Simulation summary

Calculations on Sc2CO in R-3m, no. 166 with LDA (remark: doubtful) yield an average DOS within approximately ±0.2 eV of the Fermi level of 0.093 states/eV per atom. With LDA, we obtain for CoPtPd2Si4 in Pm, no. 6 (uniaxial [010] strain of -1%) an average DOS within approximately ±0.2 eV of the Fermi level of 0.277 states/eV per atom. Calculations on MoSi2-type Ti2Pd with r²SCAN+rVV10 yield an average DOS within approximately ±0.2 eV of the Fermi level of 0.574 states/eV per atom and an average Fermi velocity of 4.490 10⁵ m/s. Calculations on MoIrGe2 in P21, no. 4 (under biaxial strain of -2.4% in the (001) plane, other dimensions fixed) with GGA-PBE yield an average DOS within approximately ±0.2 eV of the Fermi level of 0.602 states/eV per atom. Calculations on Nb2W5 in C2/m (-1% biaxial strain in the (010) plane) with GGA-PBEsol yield an average DOS within approximately ±0.2 eV of the Fermi level of 0.422 states/eV per atom, a total energy per atom referenced to zero strain of 5.077 meV per atom and an average in-plane stress (tensile positive) of -4.890 GPa. With GGA-PBEsol, we obtain for Zr2MoN3 in P-3m1, no. 164 ((0001) biaxial strain, ε = -1%) an average DOS within approximately ±0.2 eV of the Fermi level of 0.479 states/eV per atom, a total energy per atom referenced to zero strain of 2.372 meV per atom and an average in-plane stress (tensile positive) of -3.458 GPa. With r²SCAN, we obtain for MoRu in P4/mmm (on the lattice of MoCu) an average DOS within approximately ±0.2 eV of the Fermi level of 1.152 states/eV per atom and an average Fermi velocity of 5.832 10⁵ m/s. With GGA-PBEsol, we obtain for ZrHfCN in R3m, no. 160 an average DOS within approximately ±0.2 eV of the Fermi level of 0.238 states/eV per atom and an average Fermi velocity of 8.528 10⁵ m/s.